Experimentally, Mn2SiS4 (phase not stated) has a density of 3.17 g/cm³ (orthorhombic, X-ray density). At the DFT (r2SCAN) level, olivine-type Mn2SiS4 in Pnma shows an energy above hull of 0.0 meV/atom, a cohesive energy of 4.25 eV/atom and a density of 3.21 g/cm³.
According to r2SCAN+rVV10, K$_{3}$Ce$_{3}$MgS$_{8}$ in R$\bar{3}$m has a plasma frequency of 0.16 eV, a rms Fermi velocity of 0.15 ×10⁵ m/s, a resistivity times mean free path of 333 ×10⁻¹⁶ Ω m², a lowest plasma frequency of 0.02 eV, a highest plasma frequency of 0.20 eV and a resistivity times mean free path along best axis of 224 ×10⁻¹⁶ Ω m².
At the DFT (r2SCAN) level, RhTa$_{3}$S$_{6}$ in P6$_{3}$22 shows a states at the Fermi level per eV per atom of its element (Rh 4d) of 0.82, a states at the Fermi level per eV per atom of its element (Ta 5d) of 0.47 and a states at the Fermi level per eV per atom of its element (S 3p) of 0.13.
At the DFT (r2SCAN) level, Mg$_{8}$Ir$_{2}$In in Cm shows a wavelength (dip in reflectance) of 560 nm and a reflectance (dip in reflectance) of 60 %.
At the DFT (r2SCAN) level, Y$_{4}$Rh$_{3}$Ge in Pmm2 shows a plasma frequency of 2.23 eV, a rms Fermi velocity of 2.96 ×10⁵ m/s, a resistivity times mean free path of 32.1 ×10⁻¹⁶ Ω m², a lowest plasma frequency of 1.43 eV, a highest plasma frequency of 2.85 eV and a resistivity times mean free path along best axis of 20.6 ×10⁻¹⁶ Ω m².
According to hybrid DFT (HSE06), Cs$_{2}$RbOCl in Cmcm has a calculated least direct gap of 2.53 eV and a calculated band gap with spin-orbit coupling of 2.45 eV.
According to DFT (r2SCAN), Pt2NiSi in Fmmm has an interband ε2 (3 eV) of 16 and an interband ε2 (5 eV) of 8.8.
At the DFT (r2SCAN) level, Hf$_{2}$NbC$_{2}$ in C2/c shows a reflectance (450 nm) of 42 %, a reflectance (550 nm) of 42 %, a reflectance (633 nm) of 47 % and a reflectance (650 nm) of 47 %.